First-principles data

PET-MAD, anharmonic (SCPH), static frequency at 300 K, on a structure that the potential relaxed and DFT didn't gives orthorhombic As6BeZn8 (space group Cmm2) (temperature: 300) a static frequency of the lowest Γ-point optical phonon at 300 K from SCPH with a machine-learned potential of 45 cm^-1.

PET-OMat, anharmonic (SCPH), static frequency at 300 K, on a structure that the potential relaxed and DFT didn't predicts that BiSn4PTe4 (space group C2/m) (temperature: 300) has a static frequency of the lowest Γ-point optical phonon at 300 K from SCPH with a machine-learned potential of 32 cm^-1.

PET-OMAD, anharmonic (SCPH), static frequency at 300 K, on a structure that the potential relaxed and DFT didn't predicts that hexagonal HfTi3 (space group P63/mmc) (temperature: 300) has a static frequency of the lowest Γ-point optical phonon at 300 K from SCPH with a machine-learned potential of 59 cm^-1.

PET-OMAD, anharmonic (SCPH), static frequency at 300 K, on a structure that the potential relaxed and DFT didn't predicts that trigonal Ag2Br6Cd3I12Mg5 (space group P321) (temperature: 300) has a static frequency of the lowest Γ-point optical phonon at 300 K from SCPH with a machine-learned potential of 22 cm^-1.

PET-MAD, anharmonic (SCPH), static frequency at 300 K, on a structure that the potential relaxed and DFT didn't predicts that triclinic Cu2MoO4 (space group P-1) (temperature: 300) has a static frequency of the lowest Γ-point optical phonon at 300 K from SCPH with a machine-learned potential of 43 cm^-1.

PET-OMat, anharmonic (SCPH), static frequency at 300 K, on a structure that the potential relaxed and DFT didn't predicts that tetragonal FeMn3O4 (space group I-42m) (temperature: 300) has a static frequency of the lowest Γ-point optical phonon at 300 K from SCPH with a machine-learned potential of 109 cm^-1.

PET-MAD, anharmonic (SCPH), static frequency at 300 K, on a structure that the potential relaxed and DFT didn't predicts that InI3 (space group P-3) (temperature: 300) has a static frequency of the lowest Γ-point optical phonon at 300 K from SCPH with a machine-learned potential of 18 cm^-1.

PET-OMat, anharmonic (SCPH), static frequency at 300 K, on a structure that the potential relaxed and DFT didn't predicts that tetragonal FeMnO2 (space group I-42d) (temperature: 300) has a static frequency of the lowest Γ-point optical phonon at 300 K from SCPH with a machine-learned potential of 85 cm^-1.

PET-MAD, anharmonic (SCPH), static frequency at 300 K, on a structure that the potential relaxed and DFT didn't predicts that orthorhombic AuCa2Cu9 (space group Immm) (temperature: 300) has a static frequency of the lowest Γ-point optical phonon at 300 K from SCPH with a machine-learned potential of 74 cm^-1.

PET-MAD, anharmonic (SCPH), static frequency at 300 K, on a structure that the potential relaxed and DFT didn't gives TiTa4B10 (space group P6/mmm) (temperature: 300) a static frequency of the lowest Γ-point optical phonon at 300 K from SCPH with a machine-learned potential of 82 cm^-1.

PET-OMAD, anharmonic (SCPH), static frequency at 300 K, on a structure that the potential relaxed and DFT didn't gives trigonal Ag2Br6Cd4I18Mg7 (space group P312) (temperature: 300) a static frequency of the lowest Γ-point optical phonon at 300 K from SCPH with a machine-learned potential of 15 cm^-1.

PET-MAD, anharmonic (SCPH), static frequency at 300 K, on a structure that the potential relaxed and DFT didn't predicts that monoclinic Cd5Cs4Cu2S8 (space group C2) (temperature: 300) has a static frequency of the lowest Γ-point optical phonon at 300 K from SCPH with a machine-learned potential of 27 cm^-1.